Calculated properties

Si [Fd-3m], Pd_Si at the perfect screw dislocation, Burgers vector 1/2⟨110⟩, line along ⟨110⟩, core structure: glide set, reconstructed with a double period, one defect per 15.4 Å of line by r²SCAN (remark: this method missed its lab check) → defect–dislocation binding energy for q = 0, positive for attraction 1.71 eV
SiC [P63mc], substitutional P on the C site at the Si core of the basal 90° Shockley partial dislocation, 4H polytype, Burgers vector 1/3⟨1-100⟩, line along ⟨11-20⟩, glide plane (0001), core structure: glide set, with the double-period reconstruction, one defect per 12.3 Å of line by r²SCAN (remark: this method missed its lab check in Si) → defect–dislocation binding energy at EF = EV + 0.48 eV, positive for attraction 1.65 eV, defect–dislocation binding energy at EF = EV + 2.4 eV, positive for attraction 1.65 eV
GaAs [F-43m], magnesium on the gallium sublattice at the Ga core of a vacancy-type Frank partial, b = 1/3⟨111⟩, line direction ⟨110⟩, stacking fault on (111), lowest-energy core structure found, one defect per 16.0 Å of dislocation line by HSE06 on r²SCAN geometries (remark: the same calculation in r2SCAN missed its lab check in Si; includes the potential of a charged line, which depends on the cell) → defect–dislocation binding energy at EF = EV + 0.1 eV, positive for attraction 1.09 eV, defect–dislocation binding energy at EF = EV + 1.22 eV, positive for attraction 0.68 eV